[r2SCAN and r2SCAN+rVV10] orthorhombic Bi2SrBa2 (space group Cmc2_1, orthorhombic) (remark: signs depend on the cell's orientation): ionic contribution to the electro-optic coefficient r23 = 5.05 pm/V, ionic contribution to the electro-optic coefficient r42 = 1.56 pm/V, ionic contribution to the electro-optic coefficient r13 = 3.35 pm/V, ionic contribution to the electro-optic coefficient r51 = -0.05 pm/V, ionic contribution to the electro-optic coefficient r33 = 0.67 pm/V
[r2SCAN] cubic NaClO3 (remark: signs depend on the cell's orientation): ionic contribution to the electro-optic coefficient r41 = -0.44 pm/V
[r2SCAN and r2SCAN+rVV10] trigonal Au6Cs4S5 (space group P31m, trigonal) (remark: signs depend on the cell's orientation): ionic contribution to the electro-optic coefficient r33 = -0.66 pm/V, ionic contribution to the electro-optic coefficient r13 = 0.10 pm/V, ionic contribution to the electro-optic coefficient r11 = 0.02 pm/V, ionic contribution to the electro-optic coefficient r51 = -0.60 pm/V
[r2SCAN] Zn2GaO2N (space group Cmc21) (remark: signs depend on the cell's orientation): ionic contribution to the electro-optic coefficient r13 = 0.58 pm/V, ionic contribution to the electro-optic coefficient r33 = 0.02 pm/V, ionic contribution to the electro-optic coefficient r23 = 0.55 pm/V, ionic contribution to the electro-optic coefficient r51 = 0.20 pm/V, ionic contribution to the electro-optic coefficient r42 = 0.24 pm/V
[r2SCAN] PdSi3P4 (space group I-42m) (remark: signs depend on the cell's orientation): ionic contribution to the electro-optic coefficient r41 = 0.19 pm/V, ionic contribution to the electro-optic coefficient r63 = -0.42 pm/V
[r2SCAN and r2SCAN+rVV10] monoclinic SeS2 (space group C2, monoclinic) (remark: signs depend on the cell's orientation): ionic contribution to the electro-optic coefficient r63 = -0.74 pm/V, ionic contribution to the electro-optic coefficient r43 = -1.55 pm/V, ionic contribution to the electro-optic coefficient r52 = -0.16 pm/V, ionic contribution to the electro-optic coefficient r12 = -0.56 pm/V, ionic contribution to the electro-optic coefficient r41 = -0.08 pm/V, ionic contribution to the electro-optic coefficient r32 = 0.12 pm/V
[r2SCAN and r2SCAN+rVV10] cubic ordered AlSb0.75As0.25 (space group P-43m, cubic) (remark: signs depend on the cell's orientation): ionic contribution to the electro-optic coefficient r41 = -0.67 pm/V
[r2SCAN] monoclinic Ca4LaO10B3 (space group Cm, monoclinic) (remark: signs depend on the cell's orientation): ionic contribution to the electro-optic coefficient r42 = -1.65 pm/V, ionic contribution to the electro-optic coefficient r33 = 0.98 pm/V, ionic contribution to the electro-optic coefficient r21 = -0.49 pm/V, ionic contribution to the electro-optic coefficient r31 = 0.72 pm/V, ionic contribution to the electro-optic coefficient r53 = 0.68 pm/V, ionic contribution to the electro-optic coefficient r11 = 0.73 pm/V
[r2SCAN] orthorhombic NaAgN2O4 (space group Fdd2, orthorhombic) (remark: signs depend on the cell's orientation): ionic contribution to the electro-optic coefficient r23 = 2.82 pm/V, ionic contribution to the electro-optic coefficient r13 = 0.89 pm/V, ionic contribution to the electro-optic coefficient r42 = -1.42 pm/V, ionic contribution to the electro-optic coefficient r33 = -0.30 pm/V, ionic contribution to the electro-optic coefficient r51 = -1.27 pm/V
[r2SCAN] ZnBeO2 (space group I-42d) (remark: signs depend on the cell's orientation): ionic contribution to the electro-optic coefficient r63 = 0.88 pm/V, ionic contribution to the electro-optic coefficient r41 = 0.79 pm/V
[r2SCAN] orthorhombic BeLi2SiO4 (space group C222_1, orthorhombic) (remark: signs depend on the cell's orientation): ionic contribution to the electro-optic coefficient r63 = -0.08 pm/V, ionic contribution to the electro-optic coefficient r52 = -0.08 pm/V, ionic contribution to the electro-optic coefficient r41 = 0.02 pm/V
[r2SCAN] Cu2ZnSiTe2S2 (space group C2) (remark: signs depend on the cell's orientation): ionic contribution to the electro-optic coefficient r32 = 0.57 pm/V, ionic contribution to the electro-optic coefficient r63 = 0.37 pm/V, ionic contribution to the electro-optic coefficient r52 = 0.33 pm/V, ionic contribution to the electro-optic coefficient r43 = 0.22 pm/V, ionic contribution to the electro-optic coefficient r41 = 0.08 pm/V, ionic contribution to the electro-optic coefficient r22 = 0.69 pm/V
[r2SCAN and r2SCAN+rVV10] AgInGeTe4 (space group I-4) (remark: signs depend on the cell's orientation): ionic contribution to the electro-optic coefficient r41 = -1.00 pm/V, ionic contribution to the electro-optic coefficient r63 = -0.33 pm/V, ionic contribution to the electro-optic coefficient r51 = 1.36 pm/V, ionic contribution to the electro-optic coefficient r13 = 0.19 pm/V
[r2SCAN] rhombohedral TaCu3Se3S (space group R3m, rhombohedral) (remark: signs depend on the cell's orientation): ionic contribution to the electro-optic coefficient r22 = 0.09 pm/V, ionic contribution to the electro-optic coefficient r33 = -0.16 pm/V, ionic contribution to the electro-optic coefficient r51 = 0.04 pm/V, ionic contribution to the electro-optic coefficient r13 = 0.12 pm/V
[r2SCAN and r2SCAN+rVV10] defect chalcopyrite Ga2HgSe4 (space group I-4, tetragonal) (remark: signs depend on the cell's orientation): ionic contribution to the electro-optic coefficient r41 = -2.03 pm/V, ionic contribution to the electro-optic coefficient r63 = -1.13 pm/V, ionic contribution to the electro-optic coefficient r51 = 0.07 pm/V, ionic contribution to the electro-optic coefficient r13 = -0.01 pm/V
[r2SCAN] monoclinic V2Bi4O11 (space group Cm, monoclinic) (remark: signs depend on the cell's orientation): ionic contribution to the electro-optic coefficient r33 = -5.75 pm/V, ionic contribution to the electro-optic coefficient r11 = 3.99 pm/V, ionic contribution to the electro-optic coefficient r62 = 2.70 pm/V, ionic contribution to the electro-optic coefficient r23 = -1.52 pm/V, ionic contribution to the electro-optic coefficient r51 = 1.05 pm/V, ionic contribution to the electro-optic coefficient r42 = -0.52 pm/V